First-principles data

According to LAK ΔSCF on r2SCAN geometries, an O atom (neighbours Ga at 1.81 Å (which has 4 O), Zn at 1.88 Å (4 O), Zn at 1.95 Å (4 O)) in a-InGaZnO4 (low density, 5.53 g/cc) (non-defective cell, melt-quench realization 6) (remark: not checked against measurements; a learned potential made the glass) has a core-level O 1s binding-energy shift (relative to its element's mean in the defect-free film) of -0.39 eV.

According to transition-state theory on ωB97M-V//r2SCAN+rVV10, the reaction HfCp(NMe2)3 → Hf(C5H5)(NMe2)2* + NMe2* (opening one of the surface's Si-O bonds; HfCp(NMe2)3 = (cyclopentadienyl)tris(dimethylamido)hafnium) on amorphous SiO2 functionalized with 4.1 Si-CH3 groups per square nanometer (A = 1.45 nm², P = 10 Pa) (remark: r2SCAN+rVV10 missed its lab check on sticking probabilities; an unconfirmed saddle; may include the release of crowding strain; one patch of a glass that a learned potential made; the slab may have a lower form; with estimated vibrations) has a Arrhenius activation energy of the reaction from the adsorbed state (250 °C) of 1.00 eV, a log10 of the rate constant of the reaction from the adsorbed state in s⁻¹ (250 °C) of 2.4, a log10 of the reverse rate constant in s⁻¹ (250 °C) of 5.7 and a log10 of the forward rate per site in s⁻¹, ignoring the reverse reaction (250 °C) of -5.1.